Simulation summary

With r²SCAN+rVV10, we obtain for a self-trapped hole in Cu2CdSnTe4 [I-42m] (remark: no self-trapped carrier was found) a trapping energy of 0.00 eV. Calculations on a self-localized electron in Y6MoO12 [R-3] with DFT-r2SCAN yield a trapping energy of 0.79 eV, a level below conduction band of 1.68 eV and a distortion energy of 0.89 eV. With DFT-r2SCAN, we obtain for a small hole polaron in ZnV2O6 [Pbcn] a trapping energy of 0.33 eV, a level above valence band of 1.13 eV, a distortion energy of 0.80 eV and a hopping barrier of 0.18 eV. With DFT-r2SCAN, we obtain for a self-localized electron in Sc2S3 [P-1] (remark: no self-trapped carrier was found) a trapping energy of 0.00 eV.